amorphous ZnSnO3 with one added Ir atom, mean over cells' lowest sites by PBEsol on r2SCAN geometries (remark: not checked against measurements; a learned potential made the glass; an electronic state is unsure; a charge between them is left out, as it didn't stay on the guest; inside a band) -> (3+/-) charge transition level above the VBM 1.08 eV